DFT results

Calculations on intermetallic BaMg$_{5}$Pt$_{2}$ in Immm, no. 71 with r²SCAN yield a nearest-neighbour Mg–Pt distance of 2.59 Å and a nearest-neighbour Ba–Pt distance of 3.48 Å.